Calculated properties

Compound & Symmetry & System & Functional & Remark & Result \\
\hline
(0001) face of alpha-quartz SiO2 bearing 9.7 geminal silanols per square nanometer & - & etch step (*O)2SiF2 + Cl2(g) → (*O)SiClF2 + *OCl (Cl2 breaking the Si-O back bond), computational cell spanning 1.44 nm² in the surface plane & HSE06-D3(BJ)//r2SCAN+rVV10 with a CCSD(T) cluster correction & not checked against measurements & adsorption energy of the pre-reaction complex (negative if exothermic) -0.32 eV \\
single fluorine atom substituted into the palladium lattice 2.3 Å beneath the (111) face & - & - & RPBE on rescaled rev-vdW-DF2 geometries & the same calculation in rev-vdW-DF2 missed its lab check on pure metals & F_Pd defect formation energy with chemical potentials fixed by gas-phase HF minus ½ H2 for F and the elemental solid for Pd 2.90 eV; segregation energy E_seg with respect to the same type of site at a depth of 4.5 Å (negative if this site is favoured) 0.03 eV \\
CuS2 & Pa-3 & r2SCAN structure & HSE06 & - & specific Sharvin conductance, (001) plane 0.540 ×10¹⁵ S/m²; specific Sharvin conductance, (110) plane 0.580 ×10¹⁵ S/m²; specific Sharvin conductance, (111) plane 0.607 ×10¹⁵ S/m² \\
adsorbate-free Ir(111) & - & Cl atom (bonded to Ta) of intact adsorbed TaCl5, coverage = 0.98/nm2 & r2SCAN on r2SCAN+rVV10 geometries & a charge-transfer final state, so the main line may lie higher & Bader atomic charge q(Cl) in the core-hole final state, hole charge counted 0.04 e; ΔN_Bader of the adsorbate (core-hole state minus ground state, overestimates charge transfer) 0.84 \\